At the r2SCAN meta-GGA level, SnCuZr (space group P$\bar{6}$m2) shows a mean density of states in a window of roughly ±0.4 eV centred on E$_{F}$ of 0.408 states/eV per atom, a ħω_p (directional average) of 1.760 eV, an intraband plasma energy for polarisation parallel to the basal plane of 1.649 eV, an ω$_{p}$ ∥ c of 1.963 eV, a direction-averaged ρλ of 39.70 10⁻¹⁶ Ω m² and an ab-plane ρ × λ of 44.01 10⁻¹⁶ Ω m². At the vdW-DF3-opt1 level, Cu$_{8}$WCr (space group P2/m) shows a mean density of states in a window of roughly ±0.4 eV centred on E$_{F}$ of 0.542 states/eV per atom. At the optB88-vdW level, Ba2Sr3LaCa6 (space group I4mm) shows a mean density of states in a window of roughly ±0.4 eV centred on E$_{F}$ of 1.353 states/eV per atom. At the r2SCAN meta-GGA level, Pb$_{5}$Ge$_{4}$Si$_{3}$ (space group P3m1) shows a mean density of states in a window of roughly ±0.4 eV centred on E$_{F}$ of 0.275 states/eV per atom.